Calculated properties

Formula  Symmetry  Case  Functional  Remark  Result
hydroxylated α-cristobalite SiO2(101) (single silanols, 4.9 OH/nm²)  -  band of the O-H stretch of hydrogen-bonded OH bonded to Si (the higher in wavenumber of 2 such; one mode per cell) at the reacting site after the step Hf-O-H* + AlMe3 → Hf-O-AlMe2* + CH4 (earlier: HfCl4 binds at O-H and loses Cl as HCl, then H2O replaces the grafted group's Cl with OH, releasing HCl (three times)), cell area 1.6 nm²  rev-vdW-DF2  such values missed their lab check in r2SCAN+rVV10; the product may have lower forms  ω_harm 3399 cm⁻¹
Al(N(CH3)2)3 adsorbed on Al-terminated θ-CuAl2(001) precovered with 2.2 dmap per nm²  -  1.83 nm² cell, dmap: 1-dimethylamino-2-propoxide  RPBE//rev-vdW-DF2  the same calculation in rev-vdW-DF2 missed its lab check on clean surfaces; the layer rearranges into a higher form than its reference, and a lower one may exist  chemisorption or physisorption energy (negative if bound) 1.26 eV; E_ads − E_ads(clean surface), positive if weaker 2.33 eV
ceria (CeO2)  -  Fe at an interstitial site  HSE06  a lower state may be missing; less sure for a partly filled d or f shell; r2SCAN misplaces the host's 4f levels; the host's gap may be too narrow; this method missed its lab check  trap level E_t − E_v (+3/+2) 1.68 eV; trap depth E_c − E_t (+3/+2) 1.95 eV; trap level E_t − E_v (+2/+1) 2.49 eV; trap depth E_c − E_t (+2/+1) 1.14 eV
rutile tin dioxide  P42/mnm  Al substituting for Sn neighboring Al substituting for Sn, charge -1, spin 1/2, about Cs symmetry, nucleus: Sn with 6 O at 2.06 to 2.09 Å, 4.67 Å from the atom with the most spin  PBEsol on HSE06 geometries  -  N↑ − N↓ in the atom's Voronoi cell -0.001 electrons
wurtzite GaN  P63mc  Cd on Ga's site next to P on N's site, charge 0, spin 1/2, about Cs symmetry, nucleus: Ga with 4 N at 1.93 to 1.95 Å, 4.91 Å from the atom with the most spin, mean of 2 alike  DD-PBE0 on HSE06 geometries  -  e²qQ/h for ⁶⁹Ga -5.64 MHz; N↑ − N↓ in the atom's Voronoi cell 0.003 electrons
the reaction N2H4* → 2 NH2* on Rh(111) precovered with 2.5 Me-amd per nm²  -  1.57 nm² cell, Me-amd: N,N'-dimethylacetamidinate  rev-vdW-DF2  this method missed its lab check on clean surfaces' barriers  activation energy from the adsorbed reactant 0.55 eV; reverse activation energy relative to the separately adsorbed products 1.85 eV
β-Si3N4(0001) with 6.0 NH2 and 6.0 NH per nm²  -  band of the C-N stretch of N bonded to C and Mo (mixed with the Mo-N stretch of N bonded to C and Mo; the higher in wavenumber of 2 such; one mode per cell) at the reacting site after the step N-H* + Mo(NtBu)2(NMe2)2 → N-Mo(NtBu)2(NMe2)* + HNMe2, 1.5 nm² cell  PBEsol  not checked against measurements; the product may have lower forms; rough, from few k-points  IR intensity per cell summed over both in-plane directions 180 km/mol
Mo(cyclo[C(CH2)CHCHCHCHCH])(PhMe) adsorbed on Mo(110) precovered with 9.1 O per nm²  -  1.75 nm² cell  r2SCAN+rVV10//rev-vdW-DF2  the same calculation in rev-vdW-DF2 missed its lab check on clean surfaces  formation energy E_f with respect to solid molybdenum and gaseous CH4 and H2 14.09 eV
amorphous In-Ga-Zn oxide (In:Ga:Zn = 3:2:1)  -  O atom (bonded to 4 In at 2.09 to 2.40 Å), defect-free, quenched sample 7  r²SCAN  such values missed their lab check; a learned potential made the glass  ¹⁷O quadrupolar coupling constant C_Q -2.22 MHz; asymmetry parameter of the nuclear quadrupole interaction 0.83
monoclinic hafnium oxide  P21/c  Lu substituting for Hf, charge -1, atom: Hf with 7 O at 2.03 to 2.25 Å, 3.3 Å from the defect  PBEsol ΔSCF on r2SCAN geometries  such values missed their lab check, which had only other elements; the frozen core may make Hf's shifts 10 to 20% too large  Hf 4f BE shift vs. pristine crystal -0.29 eV
4H-silicon carbide  P63mc  C monovacancy neighboring P substituting for C, hk configuration on the C sublattice, M = 1 μB (q = +2) and 0 μB (q = +1), metastable geometry in the +2 charge state  DD-r2SCAN  -  trap level E_t − E_v (+2/+1) 1.18 eV; trap depth E_c − E_t (+2/+1) 2.32 eV
SiH4/Si-terminated NbSi2(10-12) with an Cl precoverage of 9.1 nm⁻²  -  surface cell area 1.53 nm²  rev-vdW-DF2  this method missed its lab check on clean surfaces; the surface itself rearranges; an adsorbed state may be short-lived; the layer has a lower arrangement that the search missed; the search may have missed a lower arrangement of the layer; may include a further rebuilding of the surface  chemisorption or physisorption energy (negative if bound) -0.26 eV
m-HfO2(010) with TiN(001) top and bottom electrodes  -  N atom (bonded to 4 Ti at 2.05 to 2.10 Å and 1 La at 2.52 Å; bonded to the added La; in the electrode's outer plane) at La on Ti's site (1.0 Å outside the electrode's outer plane) in a stack  LAK ΔSCF on r2SCAN geometries  atoms' shifts narrowly missed their lab check; one small model of the interface; the stack has a lower, rebuilt form; includes a wider rearrangement of the stack  N 1s core-level shift relative to the same atom in the defect-free structure -0.45 eV
theta-Al2O3  C2/m  vacancy of O, on the O site with 3 Al neighbours at a mean 1.79 Å, net spin 1 μB at charge +1 and 0 μB at charge 0, in a metastable form at charge +1  HSE06  one charge is never the lowest (negative U)  trap level E_t − E_v (+1/0) 2.69 eV; donor ionization energy (+1/0) 3.88 eV
CH3C(CH2)CH3 on Al-terminated NiAl(100)  -  -  detailed balance with unit sticking on r2SCAN+rVV10//rev-vdW-DF2  the same calculation in rev-vdW-DF2 missed its lab check on binding energies  log10 of the thermal desorption rate constant k_des in s⁻¹ at 200 °C -0.3; log10 of the thermal desorption rate constant k_des in s⁻¹ at 300 °C 2.8; log10 of the thermal desorption rate constant k_des in s⁻¹ at 400 °C 4.9
gallium zinc oxide (amorphous, 2 Ga per 1 Zn)  -  O atom (bonded to 3 Ga; 3.26 Å from the defect) at interstitial H (charge +1; as a hydroxyl; nearest metals Zn at 2.3 Å, Ga at 2.4 Å, Zn at 2.8 Å, Ga at 3.0 Å and Ga at 3.1 Å)  HSE06 on r2SCAN geometries  such values missed their lab check; a learned potential made the glass  ¹⁷O quadrupolar coupling constant C_Q 5.82 MHz
indium zinc oxide (amorphous, 1 In per 3 Zn)  -  O atom (bonded to 2 In and 2 Zn at 2.02 to 2.24 Å), quenched sample no. 6, free of defects  r²SCAN  such values missed their lab check; a learned potential made the glass  ¹⁷O quadrupolar coupling constant C_Q 1.96 MHz; asymmetry parameter of the nuclear quadrupole interaction 0.72
ferroelectric lithium tantalate  -  Ni substituting for Li  r²SCAN  -  minimum Ni–O interatomic distance in charge state -1 1.85 Å; Ni displacement from the ideal lattice site, charge state -1 0.83 Å
non-crystalline InGaZnO4  -  O atom (of a hydroxyl; neighbours Ga at 1.91 Å (which has 4 O), Ga at 2.12 Å (5 O); H at 0.967 Å; 0.97 Å from the defect) at interstitial H (charge -1; as a hydroxyl; nearest metals Ga at 2.6 Å, Ga at 2.7 Å, In at 2.9 Å, Ga at 3.0 Å and Ga at 3.4 Å)  r²SCAN  such values missed their lab check; a learned potential made the glass; metals trap two of the electrons, and in HSE06 such forms are almost never as stable as charge +1; includes a lasting rearrangement of the glass  ¹⁷O quadrupolar coupling constant C_Q -6.88 MHz; asymmetry parameter of the nuclear quadrupole interaction 0.67
non-crystalline In2O3  -  In atom (bonded to 5 O at 2.08 to 2.16 Å), quenched sample no. 7, free of defects  r²SCAN  such values missed their lab check, which had only other elements; a learned potential made the glass  ¹¹⁵In C_Q 170 MHz; asymmetry parameter of the nuclear quadrupole interaction 0.83
diffusion of the pair of substitutional O and a vacancy on N sites along the (10-12) twin boundary in WC-type TaN  -  -  PBEsol  not checked against measurements  diffusion barrier along [10-1-1] 4.84 eV
Cu  Fm-3m  randomly placed Ir atoms on Cu sites, 12.0 per 100 lattice sites  PBEsol  -  electronic density of states at the Fermi energy, N(E_F) 0.42 states/(eV atom)
amorphous phase of In-Ga-Zn-O with 1:2:1 cation stoichiometry  -  O atom (bonded to 3 In and 1 Ga; 3.82 Å from the defect) at an O vacancy with one H 3.9 Å away (charge -1; as H on metal; the missing O was bonded to 2 Ga and 1 Zn; the metals nearest to the vacant site are Ga at 1.3 Å, Ga at 2.1 Å, In at 2.1 Å, Ga at 3.3 Å and Ga at 3.4 Å)  LAK on r2SCAN geometries  such values missed their lab check; a learned potential made the glass; metals trap two of the electrons, and in HSE06 such forms are almost never as stable as charge +1  ¹⁷O quadrupolar coupling constant C_Q 1.48 MHz
the reaction SiHOC(CH3)(CHC(CH3)(O))* → SiOC(CH3)(CHC(CH3)(O))* + H* on Co/Si-terminated CoSi2(110)  -  -  rev-vdW-DF2  not checked against measurements  Δ_rE for separately adsorbed species 0.36 eV